DFT results

## LaRh5Si2 [Immm, #71]
r2SCAN results
⟨V_Bader⟩(La): 20.0 Å³
⟨V_Bader⟩(Rh): 17.7 Å³
⟨V_Bader⟩(Si): 10.1 Å³

## AuSnSr [Pnma, #62]
r2SCAN results
⟨V_Bader⟩(Sr): 19.4 Å³
⟨V_Bader⟩(Au): 31.1 Å³
⟨V_Bader⟩(Sn): 29.0 Å³

## AlLa6Sb2 [P-62m, #189]
r2SCAN+rVV10 results
⟨V_Bader⟩(La): 29.8 Å³
⟨V_Bader⟩(Al): 35.4 Å³
⟨V_Bader⟩(Sb): 43.1 Å³

## AuHfRbTe3 [P21/m, #11]
r2SCAN+rVV10 results
⟨V_Bader⟩(Rb): 28.1 Å³
⟨V_Bader⟩(Au): 24.1 Å³
⟨V_Bader⟩(Hf): 14.7 Å³
⟨V_Bader⟩(Te): 40.2 Å³

## CoGaMg2Sr [P4/mmm, #123]
r2SCAN results
⟨V_Bader⟩(Sr): 21.9 Å³
⟨V_Bader⟩(Mg): 10.8 Å³
⟨V_Bader⟩(Co): 39.9 Å³
⟨V_Bader⟩(Ga): 29.1 Å³

## Au5FrRb4 [P4/mmm, #123]
r2SCAN results
⟨V_Bader⟩(Fr): 38.4 Å³
⟨V_Bader⟩(Rb): 27.2 Å³
⟨V_Bader⟩(Au): 41.8 Å³

## K3CeNp3S8 [R-3m]
r2SCAN+rVV10 results
⟨V_Bader⟩(K): 21.7 Å³
⟨V_Bader⟩(Ce): 19.4 Å³
⟨V_Bader⟩(Np): 20.8 Å³
⟨V_Bader⟩(S): 34.0 Å³

## AlPtSc2 [P4/mmm, #123]
r2SCAN results
⟨V_Bader⟩(Sc): 11.1 Å³
⟨V_Bader⟩(Pt): 27.6 Å³
⟨V_Bader⟩(Al): 23.8 Å³

## CeInIr [P-62m, #189]
r2SCAN results
⟨V_Bader⟩(Ce): 19.9 Å³
⟨V_Bader⟩(Ir): 25.9 Å³
⟨V_Bader⟩(In): 19.8 Å³

## CoGa3Ti4 [Pmm2, #25]
r2SCAN results
⟨V_Bader⟩(Ti): 11.6 Å³
⟨V_Bader⟩(Co): 17.8 Å³
⟨V_Bader⟩(Ga): 19.6 Å³

## Li2MnS4Si [Pna21, #33]
r2SCAN results
⟨V_Bader⟩(Li): 3.7 Å³
⟨V_Bader⟩(Mn): 14.2 Å³
⟨V_Bader⟩(Si): 5.7 Å³
⟨V_Bader⟩(S): 33.4 Å³

## Al3Ti2V [Cmmm, #65]
r2SCAN results
⟨V_Bader⟩(Ti): 12.5 Å³
⟨V_Bader⟩(V): 14.9 Å³
⟨V_Bader⟩(Al): 18.0 Å³

## H6IrLiMg [P-43m, #215]
r2SCAN results
⟨V_Bader⟩(Li): 3.7 Å³
⟨V_Bader⟩(Mg): 5.6 Å³
⟨V_Bader⟩(Ir): 20.8 Å³
⟨V_Bader⟩(H): 7.2 Å³

## CuSSe [P2/m, #10]
r2SCAN results
⟨V_Bader⟩(Cu): 11.7 Å³
⟨V_Bader⟩(Se): 22.2 Å³
⟨V_Bader⟩(S): 20.3 Å³

## Al2Au2CaZn [P-3m1, #164]
r2SCAN results
⟨V_Bader⟩(Ca): 14.5 Å³
⟨V_Bader⟩(Au): 33.8 Å³
⟨V_Bader⟩(Zn): 14.4 Å³
⟨V_Bader⟩(Al): 10.1 Å³

## RhPd5Au6 [Immm]
r2SCAN results
⟨V_Bader⟩(Rh): 15.0 Å³
⟨V_Bader⟩(Pd): 15.1 Å³
⟨V_Bader⟩(Au): 17.1 Å³